Simulation summary

Crystal  Space group  System  Theory  Remark  Result
zircon-type ZrSiO4  -  aluminum-hydrogen pair (Al_Si–H_i), charge -1, spin 1/2, about C1 symmetry, nucleus: O with 1 Si at 1.61 Å and 2 Zr at 2.21 to 2.22 Å, 2.22 Å from the atom with the most spin  HSE06  this charge is never the stable one; the sign means little, as η is near 1  oxygen-17 quadrupole coupling constant (QCC) -2.67 MHz; η_Q 0.92
HfO2  Pca21  La on Hf's site next to Zr on Hf's site, charge 0, spin 1/2, about C1 symmetry, nucleus: O with 1 O at 2.08 Å and 4 Hf at 2.19 to 2.32 Å, 2.08 Å from the atom with the most spin  r²SCAN on HSE06 geometries  a lower, rearranged state exists; the electron may be partly the host's own  oxygen-17 quadrupole coupling constant (QCC) -5.77 MHz; atomic spin population (Voronoi partitioning) 0.372 electrons
HfZrO4  Pc  Sc on Hf's site next to a vacancy of O, polar orthorhombic phase, Hf and Zr in alternate (001) planes, charge +2, spin 1/2, on the O site with 2 Hf and 1 Zr at a mean 2.11 Å, about C1 symmetry, nucleus: O with 1 Hf at 2.09 Å and 2 Zr at 2.10 to 2.16 Å, 2.6 Å from the atom with the most spin  r²SCAN on HSE06 geometries  -  oxygen-17 quadrupole coupling constant (QCC) 1.14 MHz; atomic spin population (Voronoi partitioning) 0.046 electrons
alpha-Al2O3  R-3c  Hf on Al's site next to interstitial O, charge +2, spin 1/2, about C1 symmetry, nucleus: O with 4 Al at 1.89 to 1.95 Å, 2.27 Å from the atom with the most spin  r²SCAN on HSE06 geometries  -  oxygen-17 quadrupole coupling constant (QCC) -2.42 MHz; atomic spin population (Voronoi partitioning) 0.052 electrons
rock-salt MgO  -  magnesium-site niobium, charge +2, spin 1/2, about D4h symmetry, nucleus: O with 6 Mg at 2.05 to 2.12 Å, 4.7 Å from the atom with the most spin, mean of 8 alike  r²SCAN on HSE06 geometries  -  oxygen-17 quadrupole coupling constant (QCC) -0.08 MHz; atomic spin population (Voronoi partitioning) 0.001 electrons
monoclinic ZrO2  -  aluminum-carbon pair (Al_Zr–C_O), charge +2, spin 1/2, on the O site with 3 Zr at a mean 2.09 Å, about C1 symmetry, nucleus: O with 1 C at 1.34 Å and 2 Zr at 2.10 to 2.36 Å, 1.34 Å from the atom with the most spin  r²SCAN on HSE06 geometries  -  oxygen-17 quadrupole coupling constant (QCC) -6.85 MHz; atomic spin population (Voronoi partitioning) 0.105 electrons
beta-Ga2O3  C2/m  Au on Ga's site, charge +1, spin 1/2, on the Ga site with 6 O at a mean 2.00 Å, about C1 symmetry, nucleus: O with 2 Ga at 1.87 to 2.00 Å and 1 Au at 2.00 Å, 2.0 Å from the atom with the most spin  r²SCAN on HSE06 geometries  the sign means little, as η is near 1  oxygen-17 quadrupole coupling constant (QCC) 8.18 MHz